Computed values

compound	case	method	remark	reaction energy of the ligand's uptake [eV]
α-AlF3(01-12) at its fivefold-coordinated site	reaction AlBr2* + F* + SiBr4(g) → AlBr3* + SiFBr3(g) at a top Al atom (originally bonded to 5 F), 1.92 nm² cell	ωB97M-V//r²SCAN+rVV10	not checked against measurements; a state may be metastable	1.29
(100) HfF4	reaction Hf(C2H5)3* + F* + Zn(C2H5)2(g) → Hf(C2H5)4* + ZnF(C2H5)(g) at a top Hf atom (originally bonded to 6 F), 1.52 nm² cell	r²SCAN+rVV10	not checked against measurements	3.11
fluorinated α-Al2O3(0001), with 15.3 F per nm²	reaction Al(NMe2)2* + F* + Ga(NMe2)3(g) → Al(NMe2)3* + GaF(NMe2)2(g) at a top Al atom (originally bonded to 3 O and 3 F), 1.37 nm² cell	ωB97M-V//r²SCAN+rVV10	not checked against measurements; a state may be metastable; the last uptake includes an O atom's return to its site	1.39
F-terminated β-Ga2O3(010) (11.6 F/nm²)	reaction Ga(NMe2)* + F* + Ga(NMe2)3(g) → Ga(NMe2)2* + GaF(NMe2)2(g) at a top Ga atom (originally bonded to 3 F and 2 O), 1.37 nm² cell	HSE06-D3(BJ)//r²SCAN+rVV10	not checked against measurements; a state may be metastable; the surface is metastable, as it has a lower form	-0.26
(10-10) surface of fluorinated wurtzite-type ZnO, 11.9 F atoms/nm²	reaction Zn* + F* + Ga(NMe2)3(g) → Zn(NMe2)* + GaF(NMe2)2(g) at a top Zn atom (originally bonded to 4 F and 1 O), 1.34 nm² cell	ωB97M-V//r²SCAN+rVV10	not checked against measurements; the surface is metastable, as it has a lower form	-0.81
Cl-terminated (-111) surface of monoclinic HfO2 with 9.2 Cl atoms per nm²	reaction HfBr* + Cl* + HBr(g) → HfBr2* + HCl(g) at a top Hf atom (originally bonded to 4 O and 3 Cl), 1.31 nm² cell	rev-vdW-DF2//r²SCAN+rVV10	not checked against measurements; includes the strain of a crowded layer; may include a rearrangement of the surface	0.03
fluorinated bixbyite In2O3(111), F areal density 3.4 × 10¹⁴ cm⁻²	reaction In(CH3)* + F* + Al(CH3)3(g) → In(CH3)2* + AlF(CH3)2(g) at a top In atom (originally bonded to 3 O and 3 F), 1.78 nm² cell	ωB97M-V//r²SCAN+rVV10	not checked against measurements; a state may be metastable	1.25
amorphous HfF4 model	reaction HfI* + F* + SiI4(g) → HfI2* + SiFI3(g) at a top Hf atom (originally bonded to 6 F), 1.39 nm² cell	r²SCAN+rVV10	not checked against measurements; one site of one small amorphous model	-0.12
NiCl2(10-14)	reaction Ni* + dmpe(g) → Ni(dmpe)* (dmpe = 1,2-bis(dimethylphosphino)ethane) at a top Ni atom (originally bonded to 5 Cl), 1.44 nm² cell	rev-vdW-DF2//r²SCAN+rVV10	not checked against measurements	-2.68